Compound, Space group, Theory, Result
orthorhombic Tb₂ReB₆, Pbam, r2SCAN, field gradient Vzz (Re) 10.5 ×10²¹ V/m²; field gradient's asymmetry (Re) 0.33; quadrupole coupling size (Re) 495 MHz; highest NQR line (Re) 145 MHz
hexagonal Y₂Fe₃Al₁₄, P6₃/mmc, r2SCAN, field gradient Vzz (Fe) -2.92 ×10²¹ V/m²; field gradient's asymmetry (Fe) 0.55
MgNiF5, P21/c, r2SCAN+U, field gradient Vzz (Mg) 1.18 ×10²¹ V/m²; field gradient's asymmetry (Mg) 0.41; quadrupole coupling size (Mg) 5.70 MHz; highest NQR line (Mg) 1.66 MHz; field gradient Vzz (Ni) -10.6 ×10²¹ V/m²; field gradient's asymmetry (Ni) 0.14
hexagonal MgGaAl, P-6m2, r2SCAN, field gradient Vzz (Mg) -0.33 ×10²¹ V/m²; field gradient's asymmetry (Mg) 0.00; quadrupole coupling size (Mg) 1.61 MHz; highest NQR line (Mg) 0.483 MHz; field gradient Vzz (Ga) 7.32 ×10²¹ V/m²; field gradient's asymmetry (Ga) 0.00
monoclinic Y₂Mo₃Si₄, P2₁/c, r2SCAN, field gradient Vzz (Y) 3.43 ×10²¹ V/m²; field gradient's asymmetry (Y) 0.61
Y2Cu3InGa4, P-4m2, r2SCAN, field gradient Vzz (Y) 4.85 ×10²¹ V/m²; field gradient's asymmetry (Y) 0.24; field gradient Vzz (In) -3.87 ×10²¹ V/m²; field gradient's asymmetry (In) 0.00; quadrupole coupling size (In) 72.2 MHz; highest NQR line (In) 12.0 MHz
orthorhombic Ba₃RhZn, Pmmn, r2SCAN+rVV10, field gradient Vzz (Rh) 4.25 ×10²¹ V/m²; field gradient's asymmetry (Rh) 0.50; field gradient Vzz (Zn) -5.44 ×10²¹ V/m²; field gradient's asymmetry (Zn) 0.65; quadrupole coupling size (Zn) 16.1 MHz; highest NQR line (Zn) 4.50 MHz
rhombohedral Cs₈AuI₄Cl₃, R-3m, r2SCAN+rVV10, field gradient Vzz (Cl) -0.48 ×10²¹ V/m²; field gradient's asymmetry (Cl) 0.37; quadrupole coupling size (Cl) 0.946 MHz; highest NQR line (Cl) 0.484 MHz
monoclinic LiPbNpO₅, C2/c, r2SCAN, field gradient Vzz (Np) 61.7 ×10²¹ V/m²; field gradient's asymmetry (Np) 0.98
tetragonal NiCuZn₂, P4/mmm, r2SCAN, field gradient Vzz (Ni) 1.89 ×10²¹ V/m²; field gradient's asymmetry (Ni) 0.00; quadrupole coupling size (Ni) 7.39 MHz; highest NQR line (Ni) 3.69 MHz; field gradient Vzz (Cu) 1.72 ×10²¹ V/m²; field gradient's asymmetry (Cu) 0.00
Ag2CdGeTe2Se2, C2, r2SCAN+rVV10, field gradient Vzz (Ag) -4.52 ×10²¹ V/m²; field gradient's asymmetry (Ag) 0.46; field gradient Vzz (Cd) 5.59 ×10²¹ V/m²; field gradient's asymmetry (Cd) 0.10; field gradient Vzz (Ge) -0.21 ×10²¹ V/m²; field gradient's asymmetry (Ge) 0.11
tetragonal Mn₃Pd₄Zn, I4/mmm, r2SCAN, field gradient Vzz (Pd) 4.82 ×10²¹ V/m²; field gradient's asymmetry (Pd) 0.25; quadrupole coupling size (Pd) 76.9 MHz; highest NQR line (Pd) 22.8 MHz; field gradient Vzz (Zn) -0.75 ×10²¹ V/m²; field gradient's asymmetry (Zn) 0.00
monoclinic BiTeSe₄, P2/m, r2SCAN+rVV10, field gradient Vzz (Bi) 6.64 ×10²¹ V/m²; field gradient's asymmetry (Bi) 0.85; quadrupole coupling size (Bi) 67.8 MHz; highest NQR line (Bi) 10.6 MHz; field gradient Vzz (Te) -3.60 ×10²¹ V/m²; field gradient's asymmetry (Te) 0.76
monoclinic (NH₄)₂S₂O₈, P2₁/c, r2SCAN+rVV10, field gradient Vzz (N) 0.30 ×10²¹ V/m²; field gradient's asymmetry (N) 0.67; quadrupole coupling size (N) 0.147 MHz; highest NQR line (N) 0.135 MHz; field gradient Vzz (S) 7.59 ×10²¹ V/m²; field gradient's asymmetry (S) 0.17
monoclinic SbBO₃, Cc, r2SCAN+rVV10, field gradient Vzz (Sb) -31.2 ×10²¹ V/m²; field gradient's asymmetry (Sb) 0.07; quadrupole coupling size (Sb) 409 MHz; highest NQR line (Sb) 123 MHz; field gradient Vzz (B) 2.63 ×10²¹ V/m²; field gradient's asymmetry (B) 0.03
orthorhombic Y₂PdPt, Pmc2₁, r2SCAN, field gradient Vzz (Pd) -7.48 ×10²¹ V/m²; field gradient's asymmetry (Pd) 0.44; quadrupole coupling size (Pd) 119 MHz; highest NQR line (Pd) 34.6 MHz